DFT results

Task: estimate the DFT-PBE result for ZrMoIr2Si2 (Pmc21, orthorhombic) (at 4 gigapascals).
Answer: volume 15.1 Å³ per atom

Task: estimate the RPBE result for W3MoSi8 (P2/m, monoclinic) (remark: doubtful: it includes the strain energy of another functional's geometry).
Answer: formation energy -0.35 eV per atom